With DFT (PBEsol), we obtain for MnPd5 (space group P-62m) a plasma frequency of the majority-spin carriers of 3.5 eV, a N(E$_{F}$) for majority spin of 1.02 per eV per atom, an electron-phonon coupling strength in the majority-spin channel of 0.27, a majority-spin transport electron-phonon coupling constant of 0.43, a Drude plasma energy ħω_p in the minority-spin channel of 2.9 eV and a Fermi-level DOS of minority-spin electrons of 0.46 per eV per atom.